[DFT (PBEsol)] individual In atom on the (111) surface of Cu (remark: the same calculation in r2SCAN+rVV10 missed its lab check on barriers): hopping diffusion barrier in the easiest direction = 0.031 eV
[DFT (PBEsol)] single adatom of Cu on Ru(0001) with one quarter of its top-layer sites taken by Ga (remark: not checked against measurements; the added element's arrangement is assumed): hopping diffusion barrier in the easiest direction = 0.334 eV
[r2SCAN+rVV10] a single Co adatom on Mo(110) with Si in a quarter of its top layer (remark: not checked against measurements; functionals disagree on its spin; the added element's arrangement is assumed): hopping diffusion barrier in the easiest direction = 0.684 eV, barrier for exchange with a surface atom = 0.755 eV